DFT results

Calculations on a surface Si atom (bonded to 3 Ge, and to O of the adsorbate; 0.5 Å below the adsorbate-free surface's top heavy atom) beside intact adsorbed MoO2Cl2 on clean p(2×2)-reconstructed Si<sub>0.5</sub>Ge<sub>0.5</sub>(100) surface with asymmetric dimers (adsorption density 0.82 nm⁻²) with r²SCAN on r²SCAN+rVV10 geometries (remark: one random arrangement of the alloy; at best metastable, as a reacted form is lower) yield a ground-state q<sub>Bader</sub>(Si) of 0.86 e and a Bader charge of Si with the core hole (hole charge included) of 0.28 e.

With r²SCAN on r²SCAN+rVV10 geometries, we obtain for a Si atom (in ClH2Si; bonded to 2 H and Cl, and to O of the surface) of the adsorbed product of the step O-H* + SiH2Cl2 → O-SiH2Cl* + HCl on hydroxylated anatase TiO<sub>2</sub>(001) surface (4.7 terminal OH/nm²) (adsorption density 0.78 nm⁻²) (remark: the real surface's full reconstruction is left out; the product may have lower forms) a ground-state q<sub>Bader</sub>(Si) of 2.84 e, a Bader charge of Si with the core hole (hole charge included) of 2.31 e and a Bader electron gain ΔN of the adsorbate in response to core ionization (overestimates the transferred charge) of 0.26.

Calculations on a surface Si atom (bonded to 4 Ti and Si, and to Ru of the adsorbate; level with the adsorbate-free surface's top heavy atom) beside intact adsorbed RuCp2 on clean C54-TiSi<sub>2</sub>(001) (adsorption density 0.64 nm⁻²) with r²SCAN on r²SCAN+rVV10 geometries (remark: the thin slab distorts; the surface is metastable, as it has a lower form; partly dissociated, with a bond stretched by over 18%; a bond of the surface opens) yield a ground-state q<sub>Bader</sub>(Si) of -0.03 e and a Bader charge of Si with the core hole (hole charge included) of -0.81 e.

Calculations on an oxygen–nitrogen defect pair (O<sub>C</sub>–N<sub>C</sub>) in 4H-SiC in P6<sub>3</sub>mc (4H polytype, charge -1, on the C site with 4 Si at 1.89 Å and the C site with 4 Si at 1.88 to 1.90 Å, atom: Si with 1 O at 1.64 Å, 2 C at 1.87 to 1.89 Å and 2 Si at 2.34 to 2.64 Å, 1.6 Å from the defect) with r2SCAN meta-GGA yield a Si Bader charge q (ground state) of 1.97 e and a Δq<sub>Bader</sub>(Si) relative to the pristine bulk of -0.77 e.

Calculations on a Si atom (in a molecule with no bond to the surface; bonded to H and 3 N) of intact adsorbed SiH(NMe2)3 on NH<sub>2</sub>/NH-terminated β-Si<sub>3</sub>N<sub>4</sub>(0001) with 6.0 NH<sub>2</sub> nm⁻² and 6.0 NH nm⁻² (adsorption density 0.67 nm⁻²) with r²SCAN on r²SCAN+rVV10 geometries yield a ground-state q<sub>Bader</sub>(Si) of 2.98 e, a Bader charge of Si with the core hole (hole charge included) of 2.72 e and a Bader electron gain ΔN of the adsorbate in response to core ionization (overestimates the transferred charge) of 0.06.

With r2SCAN meta-GGA, we obtain for Hf on Si's site next to interstitial Na in alpha-quartz SiO2 in P3221 (charge +1) a ⟨q<sub>Bader</sub>⟩ over 2 Si atoms at 4.0 Å from the defect centre of 3.25 e.

Calculations on a Si atom (bonded to H and 3 Cl, and to 2 O of the surface) of intact adsorbed SiHCl3 on ZrO<sub>2</sub>(-111) (monoclinic, hydroxylated, bridging OH at 4.5 nm⁻²) (adsorption density 0.75 nm⁻²) with r²SCAN on r²SCAN+rVV10 geometries (remark: at best metastable, as a reacted form is lower; a bond of the surface opens) yield a ground-state q<sub>Bader</sub>(Si) of 2.94 e, a Bader charge of Si with the core hole (hole charge included) of 2.39 e and a Bader electron gain ΔN of the adsorbate in response to core ionization (overestimates the transferred charge) of 0.41.

Calculations on a Si atom (in C3H9Si; bonded to 3 C, and to O of the surface) of reacted SiMe3Cl (split into C3H9Si (on O and Y) and Cl (on Y)) on Y<sub>2</sub>O<sub>3</sub>(111) (bixbyite, clean surface) (adsorption density 0.52 nm⁻²) with r²SCAN on r²SCAN+rVV10 geometries (remark: other products may be lower) yield a ground-state q<sub>Bader</sub>(Si) of 2.90 e, a Bader charge of Si with the core hole (hole charge included) of 2.23 e and a Bader electron gain ΔN of the adsorbate in response to core ionization (overestimates the transferred charge) of 0.25.

Calculations on vacancy-mediated silicon diffusion in ScAl in Pm-3m (starting from Si_Sc + V_Sc, lowest-energy pair with Si moved to the Al site) with r2SCAN meta-GGA yield a QTAIM charge of Si in the ground-state configuration of -1.88 e, a local magnetic moment on Si in the most stable configuration of 0 Bohr magnetons, a relaxation volume in the lowest-energy state of -20.7 Å^3, a nearest silicon-scandium separation in the lowest-energy state of 2.81 angstrom and a nearest silicon-aluminum separation in the lowest-energy state of 2.84 angstrom.

With r2SCAN meta-GGA, we obtain for interstitial Si in amorphous Ru<sub>50</sub>Zr<sub>50</sub> (seeded in the largest open-volume sites and relaxed, site-averaged) (remark: a learned potential made the glass) a Bader partial charge of silicon at rest, not at the saddle point of -0.83 e, a Bader volume of Si at rest of 18.3 Å^3, a m_Si at the local minimum of 0 Bohr magnetons and a d<sub>NN</sub> of Si at its relaxed site of 2.40 angstrom.

With r²SCAN on r²SCAN+rVV10 geometries, we obtain for a surface Si atom (bonded to 4 Ni and Si, and to N of the adsorbate; 0.1 Å above the adsorbate-free surface's top heavy atom; one of 2 alike) beside reacted Ta(NMe2)5 (split into C8H24N4Ta (on Ni and Si) and C2H6N (on Ni and Si)) on bare NiSi(010), in the setting Pnma, whose b is the shortest axis (coverage 0.44 per nm²) (remark: the thin slab distorts; the surface is metastable, as it has a lower form; other products may be lower) a ground-state q<sub>Bader</sub>(Si) of 0.92 e, a Bader charge of Si with the core hole (hole charge included) of 0.26 e and a spread of the Si 2p3/2 initial-state shifts across like atoms (highest minus lowest) of 0.10 eV.

With r²SCAN on r²SCAN+rVV10 geometries, we obtain for a surface Si atom (bonded to H and 2 Si; 0.1 Å above the adsorbate-free surface's top heavy atom) beside adsorbed atomic H on Si(100)-(2×1) with two H atoms per dimer, one at each end (adsorption density 0.85 nm⁻²) (remark: a bond of the surface opens) a ground-state q<sub>Bader</sub>(Si) of 0.57 e and a site-resolved Si spin moment in the electronic ground state of 0.26 Bohr magnetons.

With r²SCAN on r²SCAN+rVV10 geometries, we obtain for a surface Si atom (bonded to 3 Co and Si, and to Br and Ti of the adsorbate; level with the adsorbate-free surface's top heavy atom) beside reacted TiBr4 (split into Br3Ti (on Co and Si) and Br (on Co and Si)) on CoSi<sub>2</sub>(111) without adsorbates, its outer trilayer consisting of one Co plane between two Si planes (adsorption density 0.91 nm⁻²) (remark: other products may be lower) a ground-state q<sub>Bader</sub>(Si) of 0.69 e and a Bader charge of Si with the core hole (hole charge included) of -0.24 e.

With r²SCAN on r²SCAN+rVV10 geometries, we obtain for a Si atom (bonded to H and 2 N, and to O and Ru of the surface) of intact adsorbed SiH2(NMe2)2 on (2×2)-O_hcp/Ru(0001) at θ_O = 0.25 (adsorption density 0.99 nm⁻²) (remark: at best metastable, as a reacted form is lower; a bond of the surface opens) a ground-state q<sub>Bader</sub>(Si) of 2.79 e, a Bader charge of Si with the core hole (hole charge included) of 2.14 e and a Bader electron gain ΔN of the adsorbate in response to core ionization (overestimates the transferred charge) of 1.11.

With r²SCAN on r²SCAN+rVV10 geometries, we obtain for a Si atom (bonded to O and 3 C) of intact adsorbed SiMe3(OMe) on fluorinated m-HfO<sub>2</sub>(-111) slab with 18.3 F atoms per nm² of surface (adsorption density 0.76 nm⁻²) (remark: the surface is metastable, as it has a lower form; a bond of the surface opens) a ground-state q<sub>Bader</sub>(Si) of 2.86 e, a Bader charge of Si with the core hole (hole charge included) of 2.02 e and a Bader electron gain ΔN of the adsorbate in response to core ionization (overestimates the transferred charge) of 0.10.

Calculations on vacancy-mediated silicon diffusion in RhAl in Pm-3m (replacing aluminum, with an aluminum-site vacancy as its partner) with r2SCAN meta-GGA yield a Bader atomic charge of silicon in the transition-state configuration of 0.70 e, a magnetic moment of Si at the transition state of 0 Bohr magnetons, a relaxation volume at the saddle point of -0.8 Å^3, a closest Si-Rh contact in the saddle-point configuration of 2.50 angstrom and a closest Si-Al contact in the saddle-point configuration of 2.97 angstrom.